Simulation summary

Sn4SSe2Te [Pm] by r²SCAN+rVV10 → mean radius of the first coordination shell around the tin site 2.760 Å
Sn4S2SeTe [Pm] by rev-vdW-DF2 → mean radius of the first coordination shell around the tin site 2.773 Å